Simulation summary

crystal, case, theory, remark, result
the reaction Ru(chd)(CO)3* → Ru(chd)(CO)2* + CO* on Al-terminated RuAl(100) precovered with 14.9 Al per nm², "1.61 nm² cell, chd: 1,3-cyclohexadiene", rev-vdW-DF2, the saddle has no imaginary mode on a rigid slab; the layer is metastable, d(Ru–C) at the transition state for the bond being cleaved 2.50 Å; net atomic Bader charges summed over the adsorbate in the transition state -4.39 e; zero-point energy contribution to the forward activation barrier -0.07 eV
reaction Ru(chd)(CO)3* → Ru(chd)(CO)2* + CO* on Ru(10-15) precovered with 5.9 NH per nm², "1.69 nm² cell, chd: 1,3-cyclohexadiene", rev-vdW-DF2, "the layer rearranges into a higher form than its reference, and a lower one may exist; the search may have missed a lower arrangement of the layer", "d(Ru–C) at the transition state for the bond being cleaved 2.89 Å; ν‡ (magnitude of the imaginary frequency, fixed slab) 37 1/cm; net atomic Bader charges summed over the adsorbate in the transition state -1.23 e; zero-point energy contribution to the forward activation barrier -0.04 eV"